At the r²SCAN (VASP) level, Ge-site S at the (111) ESF in Ge (Fd-3m) (in the q = 0 charge state) shows a defect relaxation volume away from the fault, in the bulk-like region of 6.3 Å³.
At the r²SCAN level, Ge on Si's site next to a vacancy of Si in diamond cubic Si (Fd-3m) (in its lowest form at each charge) (remark: the spin is unsure) shows a V_rel (q = 0) of -17.7 Å³, a lowest (most negative or least positive) strain derivative of the formation energy among defect orientations, (001) biaxial tension, q = 0 of 28 meV/%, a maximum dE_f/dε over defect orientations for biaxial tensile strain in the (001) plane, charge state 0 of 352 meV/%, a strain sensitivity of the defect formation energy under [110] uniaxial tensile stress, signed minimum over orientations (q = 0) of 12 meV/% and a dE_f/dε for uniaxial stress ∥ [110] (ε > 0 in tension, q = 0, max. over orientations) of 167 meV/%.
At the RPBE level, tin at a substitutional site in fcc Ir (Fm-3m) (remark: the same calculation in PBEsol missed its lab check) shows a relaxation volume of 5.3 Å³, a dE_f/dε for biaxial strain in the (111) plane, tension positive of -164 meV/% and a slope of defect formation energy vs. axial tensile strain, uniaxial stress in the [100] direction of -49 meV/%.
At the r²SCAN (VASP) level, Sn on Ag's site at the intrinsic stacking fault on (111) in Ag (Fm-3m) shows a defect relaxation volume away from the fault, in the bulk-like region of 6.1 Å³.
At the r²SCAN level, a carbon–vacancy defect pair (C_O–V_O) in monoclinic ZrO2 (lowest-energy configuration for each charge state) (remark: not checked against measurements) shows a relaxation volume in charge state -2 with the Fermi level at the valence band maximum of 8.5 Å³, a ΔV_rel (q = -2, EF = EC) of 8.3 Å³, a dE_f/dε_∥ ((001) biaxial strain, tension positive, charge state -2, EF = E_VBM) of -139 meV/% and a rate of change of formation energy with axial tensile strain, stress applied along [100] only, charge -2, electron chemical potential at the valence band maximum of -134 meV/%.
At the HSE06 level, aluminum-site calcium in wurtzite AlN (P63mc) (lowest-energy configuration for each charge state) (remark: not checked against measurements) shows a V_rel (q = 0) of 12.2 Å³, a biaxial strain coefficient of the formation energy, (001) plane, tensile strain positive, charge state q = 0 of -273 meV/% and a slope of defect formation energy vs. axial tensile strain, uniaxial stress in the [100] direction, q = 0 of -97 meV/%.
At the HSE06 level, a fluorine–hydrogen defect pair (F_N–H_i) in hexagonal GaN (lowest-energy configuration for each charge state) (remark: not checked against measurements) shows a relaxation volume in charge state +1 with the Fermi level at the valence band maximum of 9.2 Å³, a ΔV_rel (q = +1, EF = EC) of 15.3 Å³, a dE_f/dε_∥ ((001) biaxial strain, tension positive, charge state +1, EF = E_VBM) of -180 meV/%, a lowest slope of formation energy vs. tensile strain among defect orientations, uniaxial stress along [100], charge +1, Fermi level at the valence band maximum of -96 meV/% and a max ∂E_form/∂ε for [100] uniaxial stress, tension positive, maximum taken over orientations, charge state q = +1, εF = VBM of -3 meV/%.
According to PBEsol, interstitial F in rock-salt TiN (Fm-3m) (in the lowest form on its migration path) (remark: not checked against measurements) has a relaxation volume of 12.2 Å³.
At the r²SCAN level, indium-site tungsten in Ga1 In1 O4 Zn1 (P2/m) (cations ordered, energetically most favourable configuration at each charge) (remark: not checked against measurements) shows a relaxation volume in charge state +2 with the Fermi level at the valence band maximum of 2.9 Å³ and a ΔV_rel (q = +2, EF = EC) of 9.2 Å³.
At the PBEsol level, interstitial He in Al (Fm-3m) (in the lowest form on its migration path) (remark: a rival form or path lies close; this method missed its lab check) shows a relaxation volume of 13.2 Å³.
At the r²SCAN level, interstitial Cl in 4H-SiC (P63mc) (in the lowest form on its migration path) (remark: a rival form or path lies close; not checked against measurements) shows a relaxation volume in charge state -1 with the Fermi level at the valence band maximum of 19.5 Å³ and a ΔV_rel (q = -1, EF = EC) of 19.1 Å³.
According to r²SCAN, a nitrogen interstitial defect in Cu (Fm-3m) has a relaxation volume in a 216-site supercell of 10.0 Å³, a shortest defect–Cu distance of 1.91 Å and a Q_Bader(N), defect atom of -1.26 e.
According to r²SCAN, interstitial carbon (C_i) diffusion in Al1 Ti1 (P4/mmm) (highest-energy transition state of (001) in-plane migration, C with 2 Al and 2 Ti neighbors) (remark: run without spin, though r2SCAN would give the crystal moments; rough, from a coarse k-mesh) has a relaxation volume of 7.5 Å³.
At the r²SCAN level, Os on Si's site in alpha-quartz SiO2 (P3221) (in its lowest form at each charge) (remark: not checked against measurements) shows a relaxation volume in charge state +1 with the Fermi level at the valence band maximum of 6.3 Å³ and a ΔV_rel (q = +1, EF = EC) of 21.2 Å³.
At the HSE06 level, interstitial Al in C (Fd-3m) (in the lowest form on its migration path) (remark: the same calculation in r2SCAN missed its lab check) shows a relaxation volume in charge state +3 with the Fermi level at the valence band maximum of 14.1 Å³ and a ΔV_rel (q = +3, EF = EC) of 16.7 Å³.
At the HSE06 level, a vacancy–hydrogen defect pair (V_Mg–H_i) in B1 MgO (lowest-energy configuration for each charge state) (remark: not checked against measurements) shows a V_rel (q = 0) of 2.1 Å³.